First-principles data

Compound; Space group; System; Functional; Remark; Result
Ag2In2Se3S; C2; conduction electrons; HSE06 + SOC; -; "Seebeck coefficient S at T = 300 K and doping concentration 1e+18 cm⁻³ -233 μV K⁻¹; Seebeck coefficient S at T = 300 K and doping concentration 1e+19 cm⁻³ -83 μV K⁻¹; Seebeck coefficient S at T = 300 K and doping concentration 1e+20 cm⁻³ -23 μV K⁻¹"
Mg3Ti2O7; Cmc2_1; conduction electrons; r²SCAN + SOC; -; "Seebeck coefficient S at T = 300 K and doping concentration 1e+18 cm⁻³ -686 μV K⁻¹; Seebeck coefficient S at T = 300 K and doping concentration 1e+19 cm⁻³ -488 μV K⁻¹; Seebeck coefficient S at T = 300 K and doping concentration 1e+20 cm⁻³ -295 μV K⁻¹; Seebeck coefficient S at T = 300 K and doping concentration 1e+21 cm⁻³ -136 μV K⁻¹"
tetragonal K2SnCl6; P4/mnc; p-type carriers; HSE06 + SOC; -; "Seebeck coefficient S at T = 300 K and doping concentration 1e+18 cm⁻³ 690 μV K⁻¹; Seebeck coefficient S at T = 300 K and doping concentration 1e+19 cm⁻³ 493 μV K⁻¹; Seebeck coefficient S at T = 300 K and doping concentration 1e+20 cm⁻³ 300 μV K⁻¹; Seebeck coefficient S at T = 300 K and doping concentration 1e+21 cm⁻³ 135 μV K⁻¹"
Ca3C3Se; P-6m2; holes; r²SCAN + SOC; -; "Seebeck coefficient S at T = 300 K and doping concentration 1e+18 cm⁻³ 486 μV K⁻¹; Seebeck coefficient S at T = 300 K and doping concentration 1e+19 cm⁻³ 294 μV K⁻¹; Seebeck coefficient S at T = 300 K and doping concentration 1e+20 cm⁻³ 138 μV K⁻¹; Seebeck coefficient S at T = 300 K and doping concentration 1e+21 cm⁻³ 39 μV K⁻¹"
stannite-type Cu2CdSnTe4; -; p-type carriers; HSE06 + SOC; -; "Seebeck coefficient S at T = 300 K and doping concentration 1e+18 cm⁻³ 415 μV K⁻¹; Seebeck coefficient S at T = 300 K and doping concentration 1e+19 cm⁻³ 233 μV K⁻¹; Seebeck coefficient S at T = 300 K and doping concentration 1e+20 cm⁻³ 87 μV K⁻¹; Seebeck coefficient S at T = 300 K and doping concentration 1e+21 cm⁻³ 28 μV K⁻¹"
La6MgGe2S14; P3; conduction electrons; HSE06 + SOC; -; "Seebeck coefficient S at T = 300 K and doping concentration 1e+18 cm⁻³ -538 μV K⁻¹; Seebeck coefficient S at T = 300 K and doping concentration 1e+19 cm⁻³ -342 μV K⁻¹; Seebeck coefficient S at T = 300 K and doping concentration 1e+20 cm⁻³ -156 μV K⁻¹; Seebeck coefficient S at T = 300 K and doping concentration 1e+21 cm⁻³ -28 μV K⁻¹"
Mo3Al8; C2/m; conduction electrons; r²SCAN + SOC; The undoped crystal's own electrons and holes change the coefficient by 10 μV/K or more up to 10²⁰ per cm³ at 300 K, up to 10²⁰ at 600 K and up to 10²⁰ at 900 K, and the second set's often at heavier doping and lower temperature too. Those values hang on the overlap, and on giving electrons and holes the same relaxation time. HSE06 gives these bands a gap of 0.18 eV; "Seebeck coefficient S at T = 300 K and doping concentration 1e+18 cm⁻³ -24 μV K⁻¹; Seebeck coefficient S at T = 300 K and doping concentration 1e+19 cm⁻³ -29 μV K⁻¹; Seebeck coefficient S at T = 300 K and doping concentration 1e+20 cm⁻³ -58 μV K⁻¹; Seebeck coefficient S at T = 300 K and doping concentration 1e+21 cm⁻³ -21 μV K⁻¹"
MoTe2; P-6m2; p-type carriers; HSE06 + SOC; -; "Seebeck coefficient S at T = 300 K and doping concentration 1e+18 cm⁻³ 506 μV K⁻¹; Seebeck coefficient S at T = 300 K and doping concentration 1e+19 cm⁻³ 315 μV K⁻¹; Seebeck coefficient S at T = 300 K and doping concentration 1e+20 cm⁻³ 165 μV K⁻¹; Seebeck coefficient S at T = 300 K and doping concentration 1e+21 cm⁻³ 48 μV K⁻¹"
Ca6Ge2NF; Fm-3m; holes; HSE06 + SOC; -; "Seebeck coefficient S at T = 300 K and doping concentration 1e+18 cm⁻³ 359 μV K⁻¹; Seebeck coefficient S at T = 300 K and doping concentration 1e+19 cm⁻³ 181 μV K⁻¹; Seebeck coefficient S at T = 300 K and doping concentration 1e+20 cm⁻³ 77 μV K⁻¹; Seebeck coefficient S at T = 300 K and doping concentration 1e+21 cm⁻³ 27 μV K⁻¹"
SnNb3S6; P6_3/mcm; conduction electrons; HSE06 + SOC; -; "Seebeck coefficient S at T = 300 K and doping concentration 1e+18 cm⁻³ 10 μV K⁻¹; Seebeck coefficient S at T = 300 K and doping concentration 1e+19 cm⁻³ 10 μV K⁻¹; Seebeck coefficient S at T = 300 K and doping concentration 1e+20 cm⁻³ 10 μV K⁻¹; Seebeck coefficient S at T = 300 K and doping concentration 1e+21 cm⁻³ 14 μV K⁻¹"
Y2Mo4O15; P21/c; electrons; r²SCAN + SOC; -; "Seebeck coefficient S at T = 300 K and doping concentration 1e+18 cm⁻³ -622 μV K⁻¹; Seebeck coefficient S at T = 300 K and doping concentration 1e+19 cm⁻³ -425 μV K⁻¹; Seebeck coefficient S at T = 300 K and doping concentration 1e+20 cm⁻³ -231 μV K⁻¹; Seebeck coefficient S at T = 300 K and doping concentration 1e+21 cm⁻³ -55 μV K⁻¹"
AgAlSeS; I2_12_12_1; p-type carriers; r²SCAN + SOC; -; "Seebeck coefficient S at T = 300 K and doping concentration 1e+18 cm⁻³ 618 μV K⁻¹; Seebeck coefficient S at T = 300 K and doping concentration 1e+19 cm⁻³ 423 μV K⁻¹; Seebeck coefficient S at T = 300 K and doping concentration 1e+20 cm⁻³ 251 μV K⁻¹; Seebeck coefficient S at T = 300 K and doping concentration 1e+21 cm⁻³ 135 μV K⁻¹"
ZrP2O7; Pnnm; conduction electrons; HSE06 + SOC; -; "Seebeck coefficient S at T = 300 K and doping concentration 1e+18 cm⁻³ -480 μV K⁻¹; Seebeck coefficient S at T = 300 K and doping concentration 1e+19 cm⁻³ -284 μV K⁻¹; Seebeck coefficient S at T = 300 K and doping concentration 1e+20 cm⁻³ -114 μV K⁻¹; Seebeck coefficient S at T = 300 K and doping concentration 1e+21 cm⁻³ -59 μV K⁻¹"
ZnAl4O7; C2/c; conduction electrons; r²SCAN + SOC; -; "Seebeck coefficient S at T = 300 K and doping concentration 1e+18 cm⁻³ -380 μV K⁻¹; Seebeck coefficient S at T = 300 K and doping concentration 1e+19 cm⁻³ -192 μV K⁻¹; Seebeck coefficient S at T = 300 K and doping concentration 1e+20 cm⁻³ -58 μV K⁻¹"
HfZr3S8; R-3m; holes; r²SCAN + SOC; The undoped crystal's own electrons and holes change the coefficient by 10 μV/K or more up to 10¹⁸ per cm³ at 900 K, and the second set's often at heavier doping and lower temperature too. Those values hang on the gap, and on giving electrons and holes the same relaxation time. r2SCAN usually makes a gap too narrow. HSE06 gives these bands a gap of 1.60 eV; "Seebeck coefficient S at T = 300 K and doping concentration 1e+18 cm⁻³ 608 μV K⁻¹; Seebeck coefficient S at T = 300 K and doping concentration 1e+19 cm⁻³ 410 μV K⁻¹; Seebeck coefficient S at T = 300 K and doping concentration 1e+20 cm⁻³ 213 μV K⁻¹; Seebeck coefficient S at T = 300 K and doping concentration 1e+21 cm⁻³ 59 μV K⁻¹"
YIn(PO4)2; I-4m2; p-type carriers; r²SCAN + SOC; -; "Seebeck coefficient S at T = 300 K and doping concentration 1e+18 cm⁻³ 671 μV K⁻¹; Seebeck coefficient S at T = 300 K and doping concentration 1e+19 cm⁻³ 473 μV K⁻¹; Seebeck coefficient S at T = 300 K and doping concentration 1e+20 cm⁻³ 279 μV K⁻¹; Seebeck coefficient S at T = 300 K and doping concentration 1e+21 cm⁻³ 117 μV K⁻¹"
Ba2LaNbO6; C2/m; p-type carriers; HSE06 + SOC; -; "Seebeck coefficient S at T = 300 K and doping concentration 1e+18 cm⁻³ 756 μV K⁻¹; Seebeck coefficient S at T = 300 K and doping concentration 1e+19 cm⁻³ 558 μV K⁻¹; Seebeck coefficient S at T = 300 K and doping concentration 1e+20 cm⁻³ 360 μV K⁻¹; Seebeck coefficient S at T = 300 K and doping concentration 1e+21 cm⁻³ 166 μV K⁻¹"
Sr2WO5; Pnma; p-type carriers; HSE06 + SOC; -; "Seebeck coefficient S at T = 300 K and doping concentration 1e+18 cm⁻³ 688 μV K⁻¹; Seebeck coefficient S at T = 300 K and doping concentration 1e+19 cm⁻³ 490 μV K⁻¹; Seebeck coefficient S at T = 300 K and doping concentration 1e+20 cm⁻³ 295 μV K⁻¹; Seebeck coefficient S at T = 300 K and doping concentration 1e+21 cm⁻³ 125 μV K⁻¹"
NaTbSe2; R-3m; electrons; r²SCAN + SOC; -; "Seebeck coefficient S at T = 300 K and doping concentration 1e+18 cm⁻³ -525 μV K⁻¹; Seebeck coefficient S at T = 300 K and doping concentration 1e+19 cm⁻³ -329 μV K⁻¹; Seebeck coefficient S at T = 300 K and doping concentration 1e+20 cm⁻³ -148 μV K⁻¹; Seebeck coefficient S at T = 300 K and doping concentration 1e+21 cm⁻³ -40 μV K⁻¹"
PrBi2O4Br; P4/mmm; p-type carriers; r²SCAN + SOC; -; "Seebeck coefficient S at T = 300 K and doping concentration 1e+18 cm⁻³ 588 μV K⁻¹; Seebeck coefficient S at T = 300 K and doping concentration 1e+19 cm⁻³ 391 μV K⁻¹; Seebeck coefficient S at T = 300 K and doping concentration 1e+20 cm⁻³ 203 μV K⁻¹; Seebeck coefficient S at T = 300 K and doping concentration 1e+21 cm⁻³ 77 μV K⁻¹"
Ag2GeS3; Cmc2_1; conduction electrons; HSE06 + SOC; -; "Seebeck coefficient S at T = 300 K and doping concentration 1e+18 cm⁻³ -294 μV K⁻¹; Seebeck coefficient S at T = 300 K and doping concentration 1e+19 cm⁻³ -122 μV K⁻¹; Seebeck coefficient S at T = 300 K and doping concentration 1e+20 cm⁻³ -33 μV K⁻¹"
K2PdSe2; Immm; conduction electrons; r²SCAN + SOC; The undoped crystal's own electrons and holes change the coefficient by 10 μV/K or more up to 10¹⁸ per cm³ at 900 K, and the second set's often at heavier doping and lower temperature too. Those values hang on the gap, and on giving electrons and holes the same relaxation time. r2SCAN usually makes a gap too narrow. HSE06 gives these bands a gap of 1.62 eV; "Seebeck coefficient S at T = 300 K and doping concentration 1e+18 cm⁻³ -610 μV K⁻¹; Seebeck coefficient S at T = 300 K and doping concentration 1e+19 cm⁻³ -412 μV K⁻¹; Seebeck coefficient S at T = 300 K and doping concentration 1e+20 cm⁻³ -217 μV K⁻¹; Seebeck coefficient S at T = 300 K and doping concentration 1e+21 cm⁻³ -51 μV K⁻¹"
La6MgSn2S14; P3; conduction electrons; r²SCAN + SOC; -; "Seebeck coefficient S at T = 300 K and doping concentration 1e+18 cm⁻³ -663 μV K⁻¹; Seebeck coefficient S at T = 300 K and doping concentration 1e+19 cm⁻³ -465 μV K⁻¹; Seebeck coefficient S at T = 300 K and doping concentration 1e+20 cm⁻³ -268 μV K⁻¹; Seebeck coefficient S at T = 300 K and doping concentration 1e+21 cm⁻³ -76 μV K⁻¹"
ZrAl3-type Pd3Tl; I4/mmm; electrons; r²SCAN + SOC; The undoped crystal's own electrons and holes change the coefficient by 10 μV/K or more up to 10²¹ per cm³ at 300 K, up to 10²¹ at 600 K and up to 10²¹ at 900 K, and the second set's often at heavier doping and lower temperature too. Those values, of which some even have their sign reversed, hang on the overlap, and on giving electrons and holes the same relaxation time; "Seebeck coefficient S at T = 300 K and doping concentration 1e+18 cm⁻³ 6 μV K⁻¹; Seebeck coefficient S at T = 300 K and doping concentration 1e+19 cm⁻³ 6 μV K⁻¹; Seebeck coefficient S at T = 300 K and doping concentration 1e+20 cm⁻³ 6 μV K⁻¹; Seebeck coefficient S at T = 300 K and doping concentration 1e+21 cm⁻³ 1 μV K⁻¹"
K4Ru(NO2)6; R-3; holes; HSE06 + SOC; The holes are so heavy that they may hop rather than move in bands, which the calculation assumes; "Seebeck coefficient S at T = 300 K and doping concentration 1e+18 cm⁻³ 728 μV K⁻¹; Seebeck coefficient S at T = 300 K and doping concentration 1e+19 cm⁻³ 529 μV K⁻¹; Seebeck coefficient S at T = 300 K and doping concentration 1e+20 cm⁻³ 330 μV K⁻¹; Seebeck coefficient S at T = 300 K and doping concentration 1e+21 cm⁻³ 119 μV K⁻¹"
CuSi2P3; Imm2; holes; r²SCAN + SOC; The undoped crystal's own electrons and holes change the coefficient by 10 μV/K or more up to 10²⁰ per cm³ at 300 K, up to 10²⁰ at 600 K and up to 10²⁰ at 900 K, and the second set's often at heavier doping and lower temperature too. Those values, of which some even have their sign reversed, hang on the overlap, and on giving electrons and holes the same relaxation time. r2SCAN can close a real gap. HSE06 gives these bands a gap of 0.27 eV; "Seebeck coefficient S at T = 300 K and doping concentration 1e+18 cm⁻³ -9 μV K⁻¹; Seebeck coefficient S at T = 300 K and doping concentration 1e+19 cm⁻³ -1 μV K⁻¹; Seebeck coefficient S at T = 300 K and doping concentration 1e+20 cm⁻³ 63 μV K⁻¹; Seebeck coefficient S at T = 300 K and doping concentration 1e+21 cm⁻³ 20 μV K⁻¹"
KNa3WO5; C2/m; conduction electrons; r²SCAN + SOC; The electrons are so heavy that they may hop rather than move in bands, which the calculation assumes; "Seebeck coefficient S at T = 300 K and doping concentration 1e+18 cm⁻³ -756 μV K⁻¹; Seebeck coefficient S at T = 300 K and doping concentration 1e+19 cm⁻³ -558 μV K⁻¹; Seebeck coefficient S at T = 300 K and doping concentration 1e+20 cm⁻³ -360 μV K⁻¹; Seebeck coefficient S at T = 300 K and doping concentration 1e+21 cm⁻³ -160 μV K⁻¹"
Ag2SiF6; C2/m; conduction electrons; r²SCAN + SOC; -; "Seebeck coefficient S at T = 300 K and doping concentration 1e+18 cm⁻³ -419 μV K⁻¹; Seebeck coefficient S at T = 300 K and doping concentration 1e+19 cm⁻³ -227 μV K⁻¹; Seebeck coefficient S at T = 300 K and doping concentration 1e+20 cm⁻³ -76 μV K⁻¹"
RbSn2Cl5; I4/mcm; electrons; r²SCAN + SOC; -; "Seebeck coefficient S at T = 300 K and doping concentration 1e+18 cm⁻³ -512 μV K⁻¹; Seebeck coefficient S at T = 300 K and doping concentration 1e+19 cm⁻³ -314 μV K⁻¹; Seebeck coefficient S at T = 300 K and doping concentration 1e+20 cm⁻³ -124 μV K⁻¹; Seebeck coefficient S at T = 300 K and doping concentration 1e+21 cm⁻³ -70 μV K⁻¹"
Ca2P2Se6; P2_1/c; conduction electrons; HSE06 + SOC; -; "Seebeck coefficient S at T = 300 K and doping concentration 1e+18 cm⁻³ -617 μV K⁻¹; Seebeck coefficient S at T = 300 K and doping concentration 1e+19 cm⁻³ -420 μV K⁻¹; Seebeck coefficient S at T = 300 K and doping concentration 1e+20 cm⁻³ -230 μV K⁻¹; Seebeck coefficient S at T = 300 K and doping concentration 1e+21 cm⁻³ -87 μV K⁻¹"
ZnV2O6; P-1; p-type carriers; r²SCAN + SOC; -; "Seebeck coefficient S at T = 300 K and doping concentration 1e+18 cm⁻³ 708 μV K⁻¹; Seebeck coefficient S at T = 300 K and doping concentration 1e+19 cm⁻³ 510 μV K⁻¹; Seebeck coefficient S at T = 300 K and doping concentration 1e+20 cm⁻³ 315 μV K⁻¹; Seebeck coefficient S at T = 300 K and doping concentration 1e+21 cm⁻³ 139 μV K⁻¹"
TlScSe2; R-3m; holes; HSE06 + SOC; -; "Seebeck coefficient S at T = 300 K and doping concentration 1e+18 cm⁻³ 331 μV K⁻¹; Seebeck coefficient S at T = 300 K and doping concentration 1e+19 cm⁻³ 150 μV K⁻¹; Seebeck coefficient S at T = 300 K and doping concentration 1e+20 cm⁻³ 42 μV K⁻¹"